Computed values

| compound | case | theory | remark | onset of the O K-edge absorption (where the cross-section reaches 0.25 Mb) [eV] | centroid of the O K-edge absorption (over 528 to 548 eV) [eV] | peak energy of the O K-edge absorption (1st of 3 peaks) [eV] | peak energy of the O K-edge absorption (2nd of 3 peaks) [eV] | peak energy of the O K-edge absorption (3rd of 3 peaks) [eV] |
|---|---|---|---|---|---|---|---|---|
| melt-quenched amorphous InGaZnO₄ (quench rate 270 K/ps) | O atom (of a hydroxyl; neighbours Zn at 1.86 Å (which has 3 O), Zn at 1.96 Å (5 O); H at 0.983 Å; 0.98 Å from the defect) at interstitial H (charge +1; as a hydroxyl; nearest metals Zn at 2.3 Å, Zn at 2.4 Å, Ga at 2.5 Å, Ga at 2.8 Å and In at 3.2 Å), broadened by 1 eV, energy scale aligned to the experimental peak of ZnO | r²SCAN with a full core hole | such values missed their lab check; a learned potential made the glass | 533.22 | 539.55 | 537.1 | 539.9 | 545.1 |